[HSE06 on r2SCAN geometries] reduced-density amorphous InGaZnO4 (ρ = 4.75 g cm⁻³), Zn atom (bonded to 5 O; to 4 O without the defect; 2.77 Å from the defect) at interstitial H (charge +1; as a hydroxyl; nearest metals Ga at 2.4 Å, In at 2.6 Å, Zn at 2.8 Å, Ga at 3.2 Å and Zn at 3.3 Å) (remark: such values missed their lab check; a learned potential made the glass): ⁶⁷Zn quadrupolar coupling constant C_Q = 43.5 MHz